## ZnHg2SeTe2 in P3m1, #156, at 2 GPa
TASK results
computed band gap: 0.22 eV

## Nb3B4 in Immm, #71, +3.6% uniaxial strain along [100], other dimensions held
r2SCAN results
mean distance to the closest neighbouring atom: 2.090 angstrom
shortest B–X distance (X in the first shell): 1.801 angstrom
distance from boron to the furthest atom in its first coordination sphere: 1.897 angstrom

## PtNi3Cu3Al in R3m
MACE-MPA-0 (machine-learned potential) results
remark: without LO-TO splitting
maximum zone-center phonon frequency (no LO-TO splitting): 327 cm-1

## In6PtNi3La in Amm2, #38
PBEsol results
V/N: 19.0 Å3/atom